Within PBEsol, the step along [001] on the (110) surface of RuAl (Pm-3m) (unreconstructed, one layer high, from the vicinal (210) surface with terraces 6.3 Å wide, lowest-energy edge termination in PBEsol at midway chemical potentials, whose least coordinated atom is Al with 8 neighbours, with 0.5 more Al atoms per period than the crystal and its terraces would have) (remark: such dipoles came out smaller than the few measured ones) is found to have a step dipole moment per period (positive if it lowers the work function) of 0.238 D.

The step running along the [1-10] direction on the (110) facet of Ta (Im-3m) (unreconstructed, one layer high, from the vicinal (5 5 -2) surface with terraces 8.2 Å wide) was studied in r2SCAN+rVV10 on rescaled PBEsol geometries (remark: run without spin, though a magnetic state lies lower; such dipoles came out smaller than the few measured ones), where its step dipole moment per period (positive if it lowers the work function) equals 0.649 D.

The open step edge parallel to [11-2] between (111) terraces of Cu (Fm-3m) (unreconstructed, one layer high, from the vicinal (465) surface with terraces 12.6 Å wide) was studied in LDA on rescaled PBEsol geometries (remark: such dipoles came out smaller than the few measured ones), where its step dipole moment per period (positive if it lowers the work function) equals 0.263 D.

The step running along the [010] direction on the (100) facet of Mo (Im-3m) (unreconstructed, one layer high, from the vicinal (901) surface with terraces 14.1 Å wide) was studied in LDA on rescaled PBEsol geometries (remark: rough, as it depends on the slab's thickness; such dipoles came out smaller than the few measured ones), where its step dipole moment per period (positive if it lowers the work function) equals 0.027 D.

The close-packed B-type step (triangular microfacet) on the N-terminated (111) surface of TiN (Fm-3m) (unreconstructed, one layer high, from the vicinal (553) surface with terraces 11.2 Å wide, second lowest-energy edge termination in PBEsol at midway chemical potentials, whose least coordinated atom is N with 2 neighbours, with 0.33 more N atoms per period than the crystal and its terraces would have) was studied in RPBE on rescaled PBEsol geometries (remark: such dipoles came out smaller than the few measured ones), where its step dipole moment per period (positive if it lowers the work function) equals -0.184 D.

The open step along [11-2] on the (111) surface of NiSi2 (fluorite structure, unreconstructed, terrace ending in a whole Si-Ni-Si layer, one layer high, from the vicinal (132) surface with terraces 7.6 Å wide, second lowest-energy edge termination in PBEsol at midway chemical potentials, whose least coordinated atom is Si with 5 neighbours, with 1 more Si atom per period than the crystal and its terraces would have) was studied in PBEsol (remark: such dipoles came out smaller than the few measured ones), where its step dipole moment per period (positive if it lowers the work function) equals -0.279 D.

Within r2SCAN+rVV10 on rescaled PBEsol geometries, the step along [011] on the (100) surface of Al (Fm-3m) (unreconstructed, one layer high, from the vicinal (5 -1 1) surface with terraces 7.1 Å wide) (remark: such dipoles came out smaller than the few measured ones) is found to have a step dipole moment per period (positive if it lowers the work function) of 0.045 D.

The step running along the [1-11] direction on the (110) facet of MoSi2 (C11b structure, unreconstructed, one layer high, from the vicinal (4 3 -1) surface with terraces 13.7 Å wide, lowest-energy edge termination in PBEsol at midway chemical potentials, whose least coordinated atom is Si with 5 neighbours, stoichiometric) was studied in PBEsol (remark: such dipoles came out smaller than the few measured ones), where its step dipole moment per period (positive if it lowers the work function) equals -0.140 D.

A step running parallel to [010] on Al-terminated (100) terraces of NiAl (Pm-3m) (unreconstructed, one layer high, from the vicinal (201) surface with terraces 5.7 Å wide, second lowest-energy edge termination in PBEsol at midway chemical potentials, whose least coordinated atom is Al with 6 neighbours, with 0.5 more Al atoms per period than the crystal and its terraces would have) was studied in PBEsol (remark: such dipoles came out smaller than the few measured ones), where its step dipole moment per period (positive if it lowers the work function) equals -0.197 D.

Within PBEsol, the step running along the [001] direction on the (110) facet of WSi2 (C11b structure, unreconstructed, one layer high, from the vicinal (310) surface with terraces 4.5 Å wide) (remark: such dipoles came out smaller than the few measured ones) is found to have a step dipole moment per period (positive if it lowers the work function) of -0.362 D.

Within r2SCAN+rVV10 on rescaled PBEsol geometries, B-steps, running along a close-packed direction with triangular microfacets, on the (111) surface of Ag (Fm-3m) (unreconstructed, one layer high, from the vicinal (775) surface with terraces 15.7 Å wide) (remark: such dipoles came out smaller than the few measured ones) is found to have a step dipole moment per period (positive if it lowers the work function) of 0.119 D.

The close-packed ledges of alternating A and B character on the (0001) surface plane of Ru (P63/mmc) (unreconstructed, one layer high, from the vicinal (01-14) surface with terraces 4.7 Å wide, mean of two alternating steps) was studied in RPBE on rescaled PBEsol geometries (remark: such dipoles came out smaller than the few measured ones), where its step dipole moment per period (positive if it lowers the work function) equals 0.176 D.

Within r2SCAN+rVV10 on rescaled PBEsol geometries, the close-packed A-step edge (square microfacet) on the (111) face of Pb (Fm-3m) (unreconstructed, one layer high, from the vicinal (223) surface with terraces 14.1 Å wide) (remark: rough, as it depends on the slab's thickness; such dipoles came out smaller than the few measured ones) is found to have a step dipole moment per period (positive if it lowers the work function) of -0.031 D.

Within PBEsol, the open step edge parallel to [11-2] between (111) terraces of CoSi2 (fluorite structure, unreconstructed, terrace ending in a whole Si-Co-Si layer, one layer high, from the vicinal (153) surface with terraces 5.6 Å wide, second lowest-energy edge termination in PBEsol at midway chemical potentials, whose least coordinated atom is Si with 5 neighbours, stoichiometric) (remark: such dipoles came out smaller than the few measured ones) is found to have a step dipole moment per period (positive if it lowers the work function) of 0.168 D.

Within r2SCAN+rVV10 on rescaled PBEsol geometries, the step running along the [1-10] direction on the (110) facet of W (Im-3m) (unreconstructed, one layer high, from the vicinal (3 3 -2) surface with terraces 4.7 Å wide) (remark: such dipoles came out smaller than the few measured ones) is found to have a step dipole moment per period (positive if it lowers the work function) of 0.387 D.

Within PBEsol, the A step (close-packed, with a square microfacet) on the (111) surface of Rh (Fm-3m) (unreconstructed, one layer high, from the vicinal (112) surface with terraces 6.2 Å wide) (remark: such dipoles came out smaller than the few measured ones) is found to have a step dipole moment per period (positive if it lowers the work function) of 0.142 D.

The close-packed A-step edge (square microfacet) on the (111) face of Al3Sc (L12 structure, unreconstructed, one layer high, from the vicinal (223) surface with terraces 11.6 Å wide, lowest-energy edge termination in PBEsol at midway chemical potentials, whose least coordinated atom is Sc with 7 neighbours, with 0.33 more Sc atoms per period than the crystal and its terraces would have) was studied in r2SCAN+rVV10 on rescaled PBEsol geometries (remark: such dipoles came out smaller than the few measured ones), where its step dipole moment per period (positive if it lowers the work function) equals 0.548 D.